We ran HSE06 on Pr3GdAl4O12 (R32) (remark: 4f levels left out) and found that its calculated Eg is 5.69 eV.
When tetragonal PdK5O2I (P4/mmm) is calculated with r2SCAN+rVV10, the average volume per atom is 28.2 A^3/atom.
We ran r2SCAN+rVV10 on orthorhombic C5H4INO (Pna21) and found that its N 2p electron count per atom (filled states) is 3.5, its occupied N 2p band center relative to the valence band maximum is -4.50 eV, its I 5p electron count per atom (filled states) is 4.9 and its occupied I 5p band center relative to the valence band maximum is -1.64 eV.
When orthorhombic Zn4Cu5Sr2 (Fmmm) is calculated with r²SCAN, the real part of the dielectric function at 633 nm is -14 and the ε2 at 633 nm is 11.
When monoclinic Y2CaSe2S2 (P2/m) is calculated with r2SCAN+rVV10, the Y 4d electron count per atom (filled states) is 1.8, the Se 4p electron count per atom (filled states) is 4.9, the occupied Se 4p band center relative to the valence band maximum is -1.87 eV, the S 3p electron count per atom (filled states) is 4.9 and the occupied S 3p band center relative to the valence band maximum is -1.63 eV.
We ran r2SCAN+U+rVV10 on trigonal MnAg2K3Cl8 (P-3m1) and found that its formation energy per atom is -1.45 eV atom⁻¹.
When Sr3CoIrO6 (C2/c) is calculated with r2SCAN+U, the magnetization M is 0.36 μB per atom.
We ran r²SCAN on Co3Ni2Pt3 (Immm) and found that its stiffness coefficient c44 is 147 GPa, its stiffness coefficient c55 is 126 GPa and its stiffness coefficient c66 is 123 GPa.
We ran r2SCAN+rVV10 on tetragonal BeLi2Br4 (I-42m) and found that its convex hull distance ΔE_hull is 17 meV per atom, its cohesive energy Ec is 3.33 eV atom⁻¹ and its calculated density is 3.21 g/cm^3.
When tetragonal Pd4MgSc5 (P4/mmm) is calculated with r²SCAN, the R at λ = 450 nm is 25 %, the R at λ = 550 nm is 49 %, the R at λ = 633 nm is 59 % and the R at λ = 650 nm is 60 %.
We ran r²SCAN on hexagonal Cd2HgMg6 (P-62m) and found that its average Bader volume of Mg is 8.5 Å^3, its average Bader volume of Hg is 47.9 Å^3 and its average Bader volume of Cd is 46.5 Å^3.
We ran r2SCAN shifted to the HSE06 gap on orthorhombic GaSbO3 (Pcca) and found that its calculated optical absorption onset relative to Eg is 0.68 eV, its photon energy hν at the 10 per micron onset of direct absorption is 4.37 eV, its direct absorption coefficient at 589 nm is 0.00 per μm and its ideal solar conversion efficiency of a 0.5 micron thick PV cell without phonon-assisted absorption is 1.6 %.
When rhombohedral potassium hexafluoroiridate(V) (R-3) is calculated with r²SCAN, the size of the spin moment per iridium atom with spin-orbit interaction included is 0.78 μB.
We ran r²SCAN on monoclinic AlAu6Ge2 (C2/m) and found that its imaginary part of the interband dielectric function at 3 eV is 10 and its imaginary part of the interband dielectric function at 5 eV is 5.3.
When tetragonal CuRh4Hf5 (P4/mmm) is calculated with r²SCAN, the R at λ = 450 nm is 29 %, the R at λ = 550 nm is 45 %, the R at λ = 633 nm is 61 % and the R at λ = 650 nm is 63 %.
We ran r2SCAN+rVV10 on rhombohedral PuZn2KCl8 (R-3) and found that its electron DOS effective mass is 17 m_e, its effective conduction band density of states (300 K) is 1.8e+21 cm⁻³, its energy difference from the first conduction band to the next with the same spin is 0.00 eV, its absolute energy difference between the majority- and minority-spin conduction band edges is 1.64 eV, its density of states effective mass of holes is 18 m_e and its effective valence band density of states (300 K) is 1.9e+21 cm⁻³.
When trigonal Hg2AgRb3F9 (P-3m1) is calculated with r²SCAN, the Ag–F nearest-neighbor distance is 2.20 Å, the Hg–F nearest-neighbor distance is 2.25 Å and the Rb–F nearest-neighbor distance is 3.13 Å.
We ran r²SCAN on orthorhombic Sn4PtRhCa2 (Amm2) and found that its imaginary part of the interband dielectric function at 3 eV is 13 and its imaginary part of the interband dielectric function at 5 eV is 7.4.
When ψ-In2Au3 is calculated with r²SCAN (remark: elastically unstable), the stiffness coefficient c11 is 111 GPa, the stiffness coefficient c12 is 104 GPa, the stiffness coefficient c13 is 66.9 GPa, the stiffness coefficient c33 is 125 GPa, the stiffness coefficient c44 is 26.8 GPa and the stiffness coefficient c14 is -14.2 GPa.
When tetragonal NpRb2Br6 (P4/mnc) is calculated with r2SCAN+U, the average volume per atom is 37.3 A^3/atom.
When monoclinic Pt2CaSb2 (P21/m) is calculated with r²SCAN, the average volume per atom is 22.7 A^3/atom.
We ran r2SCAN+U on tetragonal TiMnGeO6 (P42nm) and found that its band-gap shift per unit pressure is 23.3 meV/GPa, its calculated band gap volume deformation potential is -5.56 eV, its calculated aV (lowest direct gap) is -6.23 eV, its slope of ln(magnetic moment) vs. ln(volume) is 0.50 and its B is 239 GPa.
We ran r²SCAN on cubic BiAuZr6 (Pm-3) and found that its shear modulus is 60.2 GPa, its Young's modulus E is 153 GPa, its Poisson's ratio is 0.27, its calculated density is 9.03 g/cm^3, its B is 112 GPa and its universal anisotropy is 0.17.
We ran r²SCAN on monoclinic VMg2N3 (C2/c) and found that its V 3d electron count per atom (filled states) is 3.1, its occupied V 3d band center relative to the valence band maximum is -3.88 eV, its N 2p electron count per atom (filled states) is 4.5 and its occupied N 2p band center relative to the valence band maximum is -3.15 eV.